Compound & Space group & System & Theory & Remark & Result \\
\hline
NbTaS$_5$ & I4mm, #107 & - & PBEsol & doubtful: it includes the strain energy of another functional's geometry & enthalpy of formation -0.5 eV per atom \\
NbBGe$_2$ & R3m, #160 & - & SevenNet-0 (machine-learned potential) & - & mean atomic volume 15 A^3/atom \\
Nb$_3$Sb & Pm-3n, #223 & (001)-plane biaxial strain: -1.2% & AM05 & - & strain energy 6.794 meV atom⁻¹; half-trace of the in-plane stress tensor (compression negative) -5.005 GPa \\
Bi$_2$Te$_2$S & - & 2D sheet & PBEsol & - & electron band mass 0.10 m_e \\